DFT results

Formula	Space group	System	Method	Remark	Result
HexSH adsorbed on bare Cu(111)	-	0.67 intact molecules per nm²	r2SCAN+rVV10	-	shortest bond from adsorbate S to surface Cu 2.31 Å; largest adsorption-induced change in S-C bond length 0.014 Å; largest adsorption-induced change in C-H bond length 0.010 Å
the reaction 1/2 [RhCl(CO)2]2(g) → Rh(s) + 2 CO(g) + Cl(g)	-	-	RPBE//rev-vdW-DF2	this method missed its lab check, putting depositions too far uphill	electronic energy of reaction 3.87 eV; Gibbs free energy change at 200 °C for gaseous reactants and products each at 1 bar 2.19 eV; Gibbs free energy change at 300 °C for gaseous reactants and products each at 1 bar 1.87 eV; Gibbs free energy change at 400 °C for gaseous reactants and products each at 1 bar 1.55 eV
otherwise clean Si(001)-2×1	-	reaction SnH2* → SnH* + H* (decomposition of an adsorbed fragment; the group's H moves to a surface Si atom that is bonded to its site) bridging neighbouring atoms of two dimers in one row (Si and Si), 2.36 nm² cell	RPBE//r2SCAN+rVV10	not checked against measurements	best-site reaction energy to the product, among the sites sampled -0.95 eV
Mo	Im-3m	Mg migration by the vacancy mechanism, path: the lowest for long-range travel, on Mo's site, paired with a vacancy of Mo	DFT (PBEsol)	a rival form or path lies close; this method missed its lab check	lowest eigenvalue of the saddle-point elastic dipole tensor relative to the orientation-averaged ground state (positive for lattice expansion) -4.2 eV; intermediate principal component of the activation elastic dipole, saddle point minus orientation-averaged ground state (positive if it expands the crystal) 0.5 eV; max. principal value of the migration dipole tensor, transition state minus orientational average of the ground state (> 0 for expansion) 3.1 eV
unsupported (100) nanosheet comprising 2 cationic layers of antipolar Pbca-ZrO<sub>2</sub>	-	10.1 x 5.3 x 5.1 Å reference cell for hkl, uncovered surfaces	r2SCAN+rVV10	the same calculation in HSE06 missed its lab check; the k-mesh can miss a band edge	IP (bulk VBM, average of both sides) 7.29 eV
reaction HfF<sub>4</sub>(g) + SiH<sub>2</sub>Cl<sub>2</sub>(g) → Hf(SiHCl<sub>2</sub>)F<sub>3</sub>(g) + HF(g)	-	-	r2SCAN-D4//ωB97X-D3(BJ)	not checked against measurements; the saddle lies below the separated products	enthalpy of the singlet transition state relative to the separated reactants at 298 K 186.2 kJ/mol
half-Heusler CuMgSb	F-43m, #216	r2SCAN-optimized geometry	r2SCAN + Boltzmann transport with a constant relaxation time	this method missed its lab check on Hall coefficients for a constant mean free path	ordinary low-field Hall coefficient R<sub>H</sub> at 295 K (negative for electrons) 12.4 ×10⁻¹⁰ m³/C
O interstitial in amorphous InGaZnO<sub>4</sub>	-	at a site where it rests at charge 0 as a peroxide ion, with O bonded to Zn at 1.97 Å, Zn at 2.02 Å, In at 2.52 Å, and O bonded to Ga at 1.92 Å, In at 2.23 Å, Fermi level at the conduction band minimum, against ½O2	HSE06 (relaxed in HSE06)	a learned potential made the glass; not checked against measurements, and a related check on crystals missed; one site in one model	defect formation energy E^f[X^q] for q = 0 0.91 eV; defect formation energy E^f[X^q] for q = -2 -0.74 eV
gas-phase reaction AlCl2(NMe2) → AlHCl2 + MeN=CH2	-	-	r2SCAN-D4//PBE0-D3(BJ)	not checked against measurements; the saddle lies below the separated products	single-step enthalpy barrier at 298 K 148.6 kJ/mol
O-bound H⁺ at the 180° DW on (010) in o-HfO<sub>2</sub> (Pca2_1)	-	tetragonal order parameter reversed, polar layers unshifted, local Pbca symmetry, defect charge +1, position (0.25, 0.25, 0.25) in the nonpolar reference cell, O site with CN = 4, one defect per 53 Å² of DW	r2SCAN on r2SCAN+rVV10 geometries	not checked against measurements; the proton changes its anion as the wall passes; a lower form on the path isn't counted; uncorrected for its images' field, which can attract the wall	defect binding energy at the domain wall, where positive values favor binding 0.247 eV
BH<sub>3</sub> on the 0.25 ML fcc-O (2×2) precovered Ir(111) surface	-	0.98 intact molecules per nm²	r2SCAN+rVV10	at best metastable, as a reacted form is lower in r2SCAN+rVV10	shortest bond from adsorbate B to surface Ir 2.06 Å; shortest bond from adsorbate H to surface Ir 1.68 Å; largest adsorption-induced change in B-H bond length 0.185 Å
cubic Ta	Im-3m, #229	fully relaxed (001)[100] shear deformation	r2SCAN meta-GGA	-	minimum eigenvalue of the acoustic tensor at 21% shear strain 9.3 GPa